{"formula": "amorphous In-Zn oxide (In:Zn = 1:1)", "case": "In atom (neighbours O at 2.11, 2.21, 2.22, 2.51 and 2.60 Å; nearest metal Zn at 3.08 Å; 1.88 Å from the defect) with the most spin in its sphere at an O vacancy (charge +1; the missing O was bonded to 4 In; nearest metals In at 1.9 Å, In at 2.2 Å, In at 2.7 Å, In at 2.7 Å and Zn at 3.1 Å)", "xc": "LAK on r2SCAN geometries", "remark": "a learned potential made the glass; it may ionize in a larger cell; this form is never the stable one in HSE06", "atomic s spin population ρs in the PAW sphere [electrons]": 0.127, "p-orbital spin population in the atom's PAW sphere [electrons]": 0.060, "local d spin magnetization in the PAW sphere [electrons]": 0.000}
{"formula": "an antiparallel bilayer of PtSe2 midway between AbC AcB and AbC BaC stacking", "case": "at +2% biaxial strain, sites lettered from the bottom, anions in capitals", "xc": "optB86b-vdW", "remark": "not checked against measurements; sensitive to the choice of valence shells", "relative energy ΔE (reference: AbC AcB stacking) [meV per unit cell]": 33.12, "interlayer separation measured between the facing planes of atoms [Å]": 2.888}
{"formula": "clean Cu(100) single-crystal surface", "case": "ordered monolayer of the phosphonic acid C10H6F17O3P (R-PO(OH)2 → RPO3H* + ½ H2, R = 1H,1H,2H,2H-perfluorodecyl)", "xc": "rev-vdW-DF2", "remark": "this kind of calculation missed its lab check", "packing density with the lowest energy per molecule among 2.25, 2.63 and 3.16 [molecules/nm²]": 2.63}
{"formula": "gaseous Rh(EtCp)(CO)2", "case": "name: dicarbonyl(ethylcyclopentadienyl)rhodium", "xc": "ωB97X-D3(BJ)", "vibrational zero-point energy [eV]": 4.317}
{"formula": "wurtzite MgO with 6 Be for Mg in 16 formula units", "case": "single quasirandom supercell with P1 symmetry at zero stress", "xc": "r2SCAN+rVV10", "remark": "not checked against measurements; the wurtzite cell's phonons weren't tested", "smallest unit-cell parameter [Å]": 3.058, "median of the lattice constants a, b and c [Å]": 3.148, "largest unit cell length [Å]": 4.651, "V per formula unit [Å^3]": 19.51, "maximum atomic displacement from ideal positions [Å]": 1.39}
{"formula": "amorphous InGaZnO4 of low density (5.24 g/cm³)", "case": "In atom (bonded to 4 O at 2.00 to 2.14 Å), defect-free, quenched sample 7", "xc": "r2SCAN with semicore states", "remark": "such values missed their lab check, which had only other elements; a learned potential made the glass", "nuclear quadrupole interaction constant C_Q(¹¹⁵In) [MHz]": 323}
{"formula": "orthorhombic HfO2", "sg": "Pca2_1, #29", "case": "Sr-for-Hf substitution, charge-state-specific ground-state geometry", "xc": "HSE06", "remark": "not checked against measurements", "lowest eigenvalue of the elastic dipole tensor in charge state 0 (positive for lattice expansion) [eV]": 16.5, "intermediate eigenvalue of the elastic dipole tensor in charge state 0 (positive for lattice expansion) [eV]": 18.5, "largest eigenvalue of the defect force-dipole tensor at charge 0 (positive when the defect expands the lattice) [eV]": 26.3}
{"formula": "amorphous SiO2 surface bearing 4.1 OH groups per nm²", "case": "reaction O-H* + MoO2Cl2 → O-MoO2Cl* + HCl at a full inhibitor layer of (3-aminopropyl)triethoxysilane (bound by APTES + H* → SiC7H18NO2* + C2H6O; 1.4 per nm²), less one molecule per cell,, 1.45 nm² supercell, gas pressure 10 Pa", "xc": "transition-state theory on HSE06-D3(BJ)//r2SCAN+rVV10", "remark": "not checked against measurements; one patch of a glass that a learned potential made; the slab has a lower form; with estimated vibrations", "common logarithm of the net per-site reaction rate in s⁻¹ at 250 °C, competition from other reactions ignored": -1.5, "common logarithm of the net per-site reaction rate in s⁻¹ at 400 °C, competition from other reactions ignored": -1.3, "common logarithm of the net per-site reaction rate in s⁻¹ at 550 °C, competition from other reactions ignored": -1.2}
{"formula": "gaseous Mo(SiH3)F5⁺", "case": "doublet, rearranged, cation of: pentafluoro(silyl)molybdenum", "xc": "ωB97X-D3(BJ)", "molybdenum–silicon distance [Å]": 3.677, "shortest Mo–F distance [Å]": 1.772}
{"formula": "gaseous MnI", "case": "name: manganese monoiodide", "xc": "ωB97M-V//ωB97X-D3(BJ)", "remark": "not checked against measurements", "vertical IE [eV]": 7.57, "ionization energy (adiabatic) [eV]": 7.50, "electron affinity (adiabatic) [eV]": 1.73}
{"formula": "gas-phase ligand exchange Pt(acac)2 + AlH(CH3)2 → PtH(acac) + Al(acac)(CH3)2", "case": "acac: acetylacetonate", "xc": "ωB97M-V//ωB97X-D3(BJ)", "remark": "not checked against measurements", "enthalpy of reaction at 298 K [kJ mol⁻¹]": -102.6, "ΔGr at 1 bar and 100 °C [kJ mol⁻¹]": -118.8, "ΔGr at 1 bar and 200 °C [kJ mol⁻¹]": -123.5, "ΔGr at 1 bar and 300 °C [kJ mol⁻¹]": -128.3, "ΔGr at 1 bar and 400 °C [kJ mol⁻¹]": -133.1}
{"formula": "amorphous TiO2 surface bearing 4.1 OH groups per nm²", "case": "reaction Ru(EtCp)(NC4H4) → RuC11H13N(H)* (in which the surface's O-H bond parts, with what it took from the surface in brackets; Ru(EtCp)(NC4H4) = (ethylcyclopentadienyl)(pyrrolyl)ruthenium), 1.46 nm² supercell, gas pressure 10 Pa", "xc": "transition-state theory on ωB97M-V//r2SCAN+rVV10", "remark": "r2SCAN+rVV10 missed its lab check on sticking probabilities; no saddle was found; one patch of a glass that a learned potential made; the product can fall back, so it assumes a further step that takes 1 s", "common logarithm of the net per-site reaction rate in s⁻¹ at 150 °C, competition from other reactions ignored": -0.4, "common logarithm of the net per-site reaction rate in s⁻¹ at 250 °C, competition from other reactions ignored": -0.3, "common logarithm of the net per-site reaction rate in s⁻¹ at 350 °C, competition from other reactions ignored": -1.3, "common logarithm of the net per-site reaction rate in s⁻¹ at 450 °C, competition from other reactions ignored": -3.1}